DFT results

crystal  symmetry  case  functional  remark  result  experiment
Zn4ScCa  #47  biaxially strained by +2% in the (001) plane, cell otherwise fixed  GGA-PBEsol  -  density of states N(E) averaged over approximately EF ± 0.2 eV 0.603 states/eV per atom; strain-induced change in total energy 6.639 meV/atom; direction-averaged in-plane stress σip (positive for tension) 2.792 GPa  -
SnGa2MgN4  #121  -  r2SCAN+D3(BJ)-ATM  -  effective mass of electrons 0.16 m_e  -
AgAuCa2  #225  -  r²SCAN  -  ΔHf -0.55 eV per atom  -
Sr5SSe4  #139  at 3 gigapascals  r²SCAN  -  static relative permittivity 9.7  -
WRuNi2  I-4m2  -  WC  -  density of states N(E) averaged over approximately EF ± 0.2 eV 0.888 states/eV per atom; average vF 2.797 10⁵ m/s  -
aluminum nitride  #194  -  PBEsol+D3(BJ)  doubtful: it includes the strain energy of another functional's geometry  ΔHf -1.34 eV per atom  AlN (hexagonal, P63mc): formation enthalpy -318 kJ/mol (298.15 K)
PrIrSi  P4/nmm  -  r²SCAN  doubtful: it relaxed to a cell whose proportions differ from the given one's by over 8%  ΔHf -1.02 eV per atom  -
ZnNiSi  #131  -  LDA  -  density of states N(E) averaged over approximately EF ± 0.2 eV 0.468 states/eV per atom  -
Zn2CuAg  #25  -  GGA-PBEsol  -  bulk modulus 124 GPa  -
Ga2Mn  #123  -  GGA-PBEsol  -  magnetic moment per atom 0.41 μB/atom  -
AlNaRbCsH6  #216  +0.5% (001) biaxial strain  PET-MAD-S 1.6 (machine-learned potential)  -  strain-induced change in total energy 0.103 meV/atom; direction-averaged in-plane stress σip (positive for tension) 0.210 GPa  -
AlIn2Sb3  #119  -  GGA-PBEsol  -  density ρ 5.256 g cm⁻³; nearest-neighbor distance averaged over all atoms 2.751 Å; a 4.525 Å; lattice constant c 19.19 Å; Al-site bond length averaged over the 4 nearest neighbours 2.696 Å  -
aluminum telluride  #9  at 1.5 gigapascals  HSE  -  computed Eg^dir 2.196 eV  Al2Te3 (hexagonal, P63mc) at ambient pressure: band gap 2.3 eV
Cd5Se3Te2  #44  -1.6% (010) biaxial strain  PET-OMAD-S+D3(BJ) (machine-learned potential)  without LO-TO splitting  maximum zone-center phonon frequency (no LO-TO splitting) 204 cm^-1  -
orthorhombic BaSi2  Pnma  +1.5% uniaxial strain along [001]  r²SCAN  -  lowest zone-center optical phonon frequency (negative if imaginary) 53.76 cm^-1  -
HfBi2PbO6  #146  -  r²SCAN  -  lowest zone-center optical phonon frequency (negative if imaginary) 68.31 cm^-1  -